ferroelectric o-phase (Pca21) ZrO2 (001) layer between two grounded Mo (110) contacts, 8 cation planes thick, bcc Mo strained to fit the film, abrupt single-domain model, polarization counted from cubic fluorite, with 1/2 F added for each outermost cation at its top interface, polarized away from the top interface, at the interface that the polarization points toward
functional: r²SCAN+rVV10
remark: not checked against measurements; the film reconstructed here
interfacial separation (outermost film cations to first electrode plane): 2.55 Å
buckling of the first electrode layer: 0.40 Å
areal Bader charge density of the nearer half of the electrode: 0.56 e/nm²
average Bader charge of the film's outermost O atoms: -1.26 e
Δz_max of the film's O beyond its outermost cations: 1.25 Å

monoclinic (P21/c) HfO2 with Li on 6.25% of the cation sites and compensating vacancies on 4.69% of the O sites, stress-free, one quasi-random Hf30Li2O61 cell
functional: r2SCAN meta-GGA
remark: not checked against measurements
average high-frequency dielectric constant ε_∞: 4.37

amorphous ternary oxide containing indium and zinc in a mole ratio of 1 to 2, O atom (neighbours Zn at 1.94 Å (which has 4 O), Zn at 2.05 Å (5 O), In at 2.18 Å (5 O), In at 2.24 Å (6 O)), quenched sample no. 5, free of defects, convolved with a 1 eV broadening function, energies calibrated on the observed peak of ZnO
functional: r²SCAN with half a core hole
remark: such values missed their lab check; a learned potential made the glass
rising-edge energy at 0.25 Mb in the O K-edge absorption spectrum: 531.58 eV
intensity-weighted mean energy of the O K-edge absorption (528–548 eV): 538.45 eV
location of the 1st of 2 maxima in the O K-edge absorption cross-section: 534.3 eV
O K-edge absorption peak energy (2nd of 2 peaks): 538.0 eV

In-Ga-Zn oxide (amorphous, 3:2:1 metal atomic ratio), O atom (bonded to 3 In and 1 Zn; 3.62 Å from the defect) at an O vacancy (charge +2; the missing O was bonded to 1 In, 1 Ga and 1 Zn; nearest metals In at 2.2 Å, Ga at 2.5 Å, Zn at 2.7 Å, Zn at 2.7 Å and In at 3.5 Å)
functional: HSE06 on r²SCAN geometries
remark: such values missed their lab check; a learned potential made the glass
C_Q (e²qQ/h) of ¹⁷O: 4.00 MHz